compound; space group; system; method; result
trigonal silver hexafluorotitanate; P-31m, no. 162; -; r²SCAN; "unit-cell parameter a 5.502 angstrom; c 4.953 angstrom; density 4.829 g/cm3; mean nearest-neighbor separation 2.002 angstrom"
rhombohedral ordered Sn0.5Ge0.5S0.5Te0.5; R3m, no. 160; (0001) in-plane biaxial strain of +1.6%; GGA-PBEsol; "unit-cell parameter a 4.174 angstrom; c 20.15 angstrom; density 5.750 g/cm3; mean nearest-neighbor separation 2.807 angstrom; minimum first-shell coordination distance d_min of S 2.761 angstrom; maximum first-shell S–neighbour separation r_max 2.921 angstrom"